Calculated properties

compound & symmetry & system & theory & atomic volume [Å³ per atom] \\
\hline
NaMg$_2$AlSeS$_3$ & Cm & -2% biaxial strain in the (010) plane & r2SCAN & 23.0 \\
Ba$_3$BiO & Pm$\bar{3}$m & -1% biaxial strain in the (111) plane & r2SCAN & 31.9 \\